formula, symmetry, system, functional, remark, result
Ba3Zn2P4(11-1), C2/m, -, DFT-r2SCAN, -, surface formation energy 0.6 J/m^2
Y2ThCo, Pnma, -, DFT-r2SCAN, -, density 7.25 g/cm3; formation energy ΔEcp relative to the most competing phases -23 meV/atom; cohesive energy 4.84 eV/atom; electronic density of states at the Fermi level N(EF) 0.87 per eV per atom
europium(III) iodide, Cmcm, -, r2SCAN+rVV10, the magnetic order is undecided, highest magnetic moment on any atom 6.55 μ_B; magnetization 0.48 T; magnitude of the spin polarization at the Fermi level 74 %; energy of the lowest non-ferromagnetic order relative to the ferromagnetic state 2 meV per magnetic atom
Ag2InGaTe2Se2, C2, -, r2SCAN+rVV10, -, density 5.86 g/cm3; formation energy ΔEcp relative to the most competing phases 24 meV/atom; cohesive energy 3.20 eV/atom
BiAl(BO3)2, C2, -, DFT-r2SCAN, -, net spin moment 0.0 μB/atom
NASICON-type NZP(01-12), -, -, DFT-r2SCAN, -, ionisation energy 7.2 eV
La2Ir2Si, C2/c, -, DFT (LDA), -, average volume per atom 21 A^3/atom
Sr3SO6, R-3, -, DFT-HSE06, -, "theoretical smallest direct band-gap energy Eg,dir 5.79 eV"
gadolinium aluminate perovskite, Pnma, -, "r2SCAN+U, at the ground state's structure", -, estimated energy of the trivalent cerium 5d state below the bottom of the conduction band 0.10 eV
InGeO3, P-31m, -, r2SCAN+rVV10, -, net spin moment 0.0 μB/atom
Fe5Ni7(31-2), C2/m, slab: large, DFT-r2SCAN, -, r2SCAN-calculated hydrogen adsorption energy ΔE_H -0.67 eV
gadolinium gallium garnet (Gd3Ga5O12), -, He at an interstitial site (He_i), DFT-r2SCAN, -, He binding energy (one added atom) -1.50 eV; volume occupied by a single inserted He atom 3.7 Å^3; Δμ_tot of the cell upon incorporation of a single He atom 0.00 μ_B
grossular garnet Ca3Al2Si3O12, -, -, DFT-HSE06, -, net spin moment 0.0 μB/atom
MgTeO4, Cmcm, -, DFT-r2SCAN, -, formation energy -1.6 eV/atom
dibarium silicide(001), Pnma, -, DFT-r2SCAN, -, surface formation energy 0.5 J/m^2
Al2TeSe2, Cc, -, DFT-HSE06, -, "theoretical smallest direct band-gap energy Eg,dir 1.94 eV"
MgCd4Te5(210), I-4, -, r2SCAN+rVV10, -, surface formation energy 0.4 J/m^2
KZr2Te6, Amm2, -, r2SCAN+rVV10, -, modulus of rigidity (G) 22 GPa; Young's modulus 54 GPa
Hf24Mo8C32N, Cm, no spin, DFT-r2SCAN, -, average volume per atom 12 A^3/atom
Zn7BeIn8Al8O32, Fmm2, (001) surface, DFT-r2SCAN, -, surface formation energy 1.3 J/m^2
Mn8Ni9Al18Sb, C2/m, -, DFT-r2SCAN, the magnetic order is undecided, highest magnetic moment on any atom 3.28 μ_B; magnetization 0.59 T; magnitude of the spin polarization at the Fermi level 11 %; energy of the lowest non-ferromagnetic order relative to the ferromagnetic state 0.0 meV per magnetic atom
Cd2BeTe3, Cmc21, (100) surface, r2SCAN+rVV10, -, surface formation energy 0.4 J/m^2
AgCu2SbSe4(110), I-42m, -, r2SCAN+rVV10, -, surface formation energy 0.4 J/m^2
La3AcO4Cl4, Pmm2, -, r2SCAN+rVV10, -, bulk modulus K 79 GPa